According to transition-state theory on rev-vdW-DF2//r2SCAN+rVV10, the reaction O-InMe2* + H → O-InMe* + CH4 (ligand's removal by a hydrogen atom; following O-H* + InMe3 → O-InMe2* + CH4; the grafted In is bonded to one O and one OH of the surface) on α-cristobalite SiO2(101) with 4.9 single silanols per nm² (1.63 nm² cell) (remark: not checked against measurements; a lower path may exist; an electron probably moves, or a bond changes, on adsorption; the surface has already gained unpaired spins) has a log10 of the rate constant (s⁻¹) for reaction from the adsorbed state at 100 °C of 10.3, a log10 of the rate constant (s⁻¹) for reaction from the adsorbed state at 200 °C of 10.7, a log10 of the rate constant (s⁻¹) for reaction from the adsorbed state at 300 °C of 11.0 and a log10 of the rate constant (s⁻¹) for reaction from the adsorbed state at 400 °C of 11.2.
At the HSE06 on r2SCAN geometries level, S-doped 4H-SiC (P6₃mc, 1.3×10²¹ cm⁻³, 2.78% of C sites substituted) (neutral dopants in a periodic cell, on a hexagonal site adjacent to 4 Si, pure-host r2SCAN lattice, site symmetry m, spin-orbit coupling excluded) (remark: not checked against measurements; another form is close in energy, and other methods may prefer it; the conduction band edge is ill-defined) shows a change in energy on doping of the lowest level arising from the conduction band edge splitting of -0.940 eV, a fraction of conduction-band-edge spectral weight in the lowest of the split levels of 29 %, a dopant-induced shift of the second-lowest CBM sublevel of -0.073 eV, a fraction of conduction-band-edge spectral weight in the second lowest of the split levels of 47 %, a shift ΔE of the third-lowest CBM-derived level upon doping of 0.422 eV and a spectral weight of the third-lowest CBM-derived level of 20 %.
According to rev-vdW-DF2, Rh(acac)3* -> Rh(CH₃C(O)CHC(CH₂)O)(acac)2* + H* on Rh(211), CO precoverage 5.6 per nm² (1.78 nm² cell, acac: acetylacetonate) (remark: this method missed its lab check on clean surfaces' barriers) has a forward barrier Ea,fwd, referenced to the adsorbed reactant of 0.45 eV and a transition-state destabilisation relative to the clean surface, both energies referenced to the gas (positive = less stable) of 0.41 eV.
At the PBEsol at r2SCAN's lattice level, a substitutional Si impurity at the In site neighboring a substitutional Zn impurity at the In site in cubic In₂O₃ (charge 0, C1 symmetry, local vibrational mode: the highest of 4 found about its light atoms, mainly a stretch of O-Si) (remark: its lab check passed, but had no case like this; the structure may be metastable in r2SCAN) shows a harm. freq. of 777 cm⁻¹.